Simulation summary

a single Pt adatom on Ru(10-10) was studied in transition-state theory on RPBE with PBEsol's prefactor (remark: the same calculation in r2SCAN+rVV10 missed its lab check on barriers; the slab's magnetism may be an artefact), where its jump rate per path in the next-easiest direction after the easiest at 25 °C equals 2.7e-05 s⁻¹, its jump rate per path in the next-easiest direction after the easiest at 100 °C equals 0.063 s⁻¹, its jump rate per path in the next-easiest direction after the easiest at 250 °C equals 440 s⁻¹ and its jump rate per path in the next-easiest direction after the easiest at 400 °C equals 59000 s⁻¹.
one adsorbed Ag atom on a (110)-oriented Cu substrate compressed by 3% along both in-plane directions was studied in transition-state theory on RPBE with r2SCAN+rVV10's prefactor (remark: not checked against measurements), where its jump rate per path in the next-easiest direction after the easiest at 25 °C equals 32 s⁻¹, its jump rate per path in the next-easiest direction after the easiest at 100 °C equals 5100 s⁻¹, its jump rate per path in the next-easiest direction after the easiest at 250 °C equals 1.6e+06 s⁻¹ and its jump rate per path in the next-easiest direction after the easiest at 400 °C equals 4.1e+07 s⁻¹.
a single H adatom on Mo(100) was studied in transition-state theory on PBEsol (remark: the same calculation in r2SCAN+rVV10 missed its lab check on barriers; the search for paths was incomplete; a saddle lies slightly off the traced path; the prefactor is assumed, and may be tenfold off), where its jump rate per path in the next-easiest direction after the easiest at 25 °C equals 2.2e+09 s⁻¹, its jump rate per path in the next-easiest direction after the easiest at 100 °C equals 1.4e+10 s⁻¹, its jump rate per path in the next-easiest direction after the easiest at 250 °C equals 1.2e+11 s⁻¹ and its jump rate per path in the next-easiest direction after the easiest at 400 °C equals 4.2e+11 s⁻¹.
a single Sb adatom on uncoated GaAs(110) was studied in transition-state theory on PBEsol with r2SCAN+rVV10's prefactor (remark: the same calculation in r2SCAN+rVV10 missed its lab check on barriers), where its jump rate per path in the next-easiest direction after the easiest at 25 °C equals 4.4e-07 s⁻¹, its jump rate per path in the next-easiest direction after the easiest at 100 °C equals 0.0027 s⁻¹, its jump rate per path in the next-easiest direction after the easiest at 250 °C equals 58 s⁻¹ and its jump rate per path in the next-easiest direction after the easiest at 400 °C equals 15000 s⁻¹.